First-principles data

r2SCAN gives a (1 1 0)-oriented surface of M-type LuO<sub>4</sub>Ta (top layer LuO, then O) a surface energy σ of 1.24 J/m².
r2SCAN predicts that a (1 1 2)-oriented surface of Ga<sub>3</sub>Ta (space group I4/mmm) (top layer Ga3Ta, then Ga3Ta) has a surface energy σ of 1.24 J/m².
r2SCAN predicts that a (0001)-oriented surface of CeLi<sub>2</sub>P<sub>2</sub> (space group P-3m1) (top layer Li, then P) has a surface energy σ of 0.38 J/m².
r2SCAN predicts that a (11-20)-oriented surface of BaO<sub>3</sub>Pt (space group P6<sub>3</sub>mc) (top layer O, then BaPtO) has a surface energy σ of 0.78 J/m².
r2SCAN gives a (0 1 0)-oriented surface of iridarsenite (As<sub>2</sub>Ir) (top layer As, then Ir) a surface energy σ of 1.51 J/m².
r2SCAN predicts that the (100) surface of CeCoGa (space group C2/m) (ending in Ga over Ce) has a surface energy σ of 1.02 J/m².
r2SCAN predicts that a (0 1 0)-oriented surface of CdCu<sub>2</sub>GeS<sub>3</sub>Se (space group Cm) (top layer CuS, then CdGeSeS) has a surface energy σ of 0.60 J/m².
r2SCAN+rVV10 gives a (1 0 -1)-oriented surface of Na<sub>2</sub>O<sub>2</sub>·8H<sub>2</sub>O (space group C2/c) (top layer 2 H, then H) a surface energy σ of 0.30 J/m².
r2SCAN predicts that a (0 1 0)-oriented surface of As<sub>4</sub>O<sub>9</sub>Y<sub>2</sub> (space group P-1) (top layer O, then Y) has a surface energy σ of 0.80 J/m².
r2SCAN predicts that the (100) surface of Nb5Ga3 (space group I4/mcm) (ending in Nb over Ga) has a surface energy σ of 2.49 J/m².
r2SCAN+rVV10 predicts that a (10-11)-oriented surface of As<sub>2</sub>CdSn<sub>2</sub> (space group R-3m) (top layer half a plane of Cd, then Sn) has a surface energy σ of 0.71 J/m².
r2SCAN gives a (10-10)-oriented surface of AlCTi<sub>2</sub> MAX phase (top layer Ti<sub>2</sub>Al, then 2 C) a surface energy σ of 2.66 J/m².
r2SCAN predicts that a (1 2 1)-oriented surface of La<sub>3</sub>Mg<sub>4</sub>Zn<sub>4</sub> (space group Immm) (top layer Mg, then Zn) has a surface energy σ of 0.85 J/m².
r2SCAN gives a (1 0 -1)-oriented surface of CaO<sub>2</sub> (space group C2/c) (top layer O, then Ca) a surface energy σ of 0.55 J/m².
r2SCAN gives a (0 0 1)-oriented surface of Mo<sub>2</sub>N (space group Pbcn) (top layer Mo, then N) a surface energy σ of 2.59 J/m².
r2SCAN gives a (0 0 1)-oriented surface of Ca<sub>2</sub>O<sub>2</sub>Sb<sub>2</sub>Se<sub>3</sub> (space group C2/m) (top layer half a plane of Se, then Sb) a surface energy σ of 0.25 J/m².
r2SCAN gives a (1 0 1)-oriented surface of B<sub>2</sub>NRh<sub>2</sub>Sr (space group I4/mmm) (top layer half a plane of Sr, then Rh) a surface energy σ of 1.70 J/m².
r2SCAN gives the (111) surface of CsCl-type LaAg (space group Pm-3m) (ending in half a plane of Ag over La) a surface energy σ of 0.92 J/m².
r2SCAN gives the (0001) surface of Cu6Ge (space group R-3m) (ending in half a plane of Ge over Cu) a surface energy σ of 1.39 J/m².
r2SCAN gives a (1 0 -1)-oriented surface of double perovskite La<sub>2</sub>O<sub>6</sub>TiZn (top layer O, then O and O) a surface energy σ of 1.22 J/m².
r2SCAN predicts that a (10-10)-oriented surface of CuLa<sub>3</sub>S<sub>7</sub>Sn (space group P6<sub>3</sub>) (top layer S, then S and La) has a surface energy σ of 0.60 J/m².
r2SCAN predicts that a (2 0 -1)-oriented surface of Cr<sub>2</sub>S<sub>4</sub>Ti (space group C2/m) (top layer S, then Cr) has a surface energy σ of 0.49 J/m².
r2SCAN predicts that the (10-1) surface of NaSr2OsO6 (space group P21/c) (ending in O over O and O) has a surface energy σ of 0.85 J/m².
r2SCAN gives the (110) surface of L12 Ni3Pd (space group Pm-3m) (ending in half a plane of Ni over NiPd) a surface energy σ of 2.11 J/m².